Simulation summary

* MgGe<sub>3</sub>O<sub>7</sub> (-124) surface (P-1): DFT (r2SCAN) specific surface energy 1.09 J m-2
* Ni<sub>21</sub>Sn<sub>2</sub>B<sub>20</sub> (001) surface (I4/mmm), slab: large: DFT (r2SCAN) r²SCAN ΔE<sub>ads</sub>(H) -0.54 eV, r²SCAN ΔE<sub>ads</sub>(S) -1.96 eV, r²SCAN adsorption energy difference ΔE_H* − ΔE_S* 1.42 eV
* BeF<sub>2</sub> (P-1): r2SCAN+rVV10 elastic shear modulus 12 GPa, elastic modulus 24 GPa
* CsRb3V4F12 (P63/mmc): r2SCAN+U largest local moment 2.28 Bohr magnetons, net magnetization 0.00 T, energy advantage of parallel spin alignment over the best alternative arrangement -46 meV per magnetic atom